{"compound": "tetragonal Ba5Bi2O2(102) surface", "space_group": "No. 123", "method": "r²SCAN", "remark": "may be polar", "specific surface energy [J/m^2]": 0.6}
{"compound": "monoclinic strontium aluminate(101) surface", "space_group": "No. 11", "method": "r²SCAN", "specific surface energy [J/m^2]": 1.1}
{"compound": "trigonal Y2O2(O2)", "space_group": "No. 164", "system": "(10-11) face", "method": "r²SCAN", "specific surface energy [J/m^2]": 0.4}
{"compound": "Cs2TeO4", "space_group": "Pnma", "system": "(010) surface", "method": "r²SCAN", "specific surface energy [J/m^2]": 0.2}
{"compound": "tetragonal magnesium silver antimonide(310) surface", "space_group": "No. 120", "method": "r²SCAN", "specific surface energy [J/m^2]": 0.6}
{"compound": "hexagonal LiAcBi(30-31) surface", "space_group": "No. 187", "method": "PBEsol", "specific surface energy [J/m^2]": 0.8}
{"compound": "ZrTi3N3", "space_group": "R3m", "system": "(01-18) surface", "method": "r²SCAN", "specific surface energy [J/m^2]": 1.6}
{"compound": "tetragonal Hf4GaSi(110) surface", "space_group": "No. 124", "method": "r²SCAN", "specific surface energy [J/m^2]": 2.4}